First-principles data

Task: estimate the r2SCAN result for MgCu2-type SrAl2.
Answer: lowest zone-centre optic mode frequency (negative when imaginary) 134.1 cm⁻¹